Calculated properties

Formula	System	Method	Remark	Energy barrier for the surface reaction from the adsorbed initial state [eV]
reaction MoH2Cp2* → MoHCp2* + H* on Mo(110) precovered with 11.4 NH per nm²	periodic surface cell of 1.75 square nanometres	r2SCAN+rVV10//rev-vdW-DF2	the same calculation in rev-vdW-DF2 missed its lab check on clean surfaces' barriers; it may split as it lands	1.80
the reaction CH2OH* → HCHO* + H* on Ru(10-15)	-	r2SCAN+rVV10//rev-vdW-DF2	the same calculation in rev-vdW-DF2 missed its lab check	0.66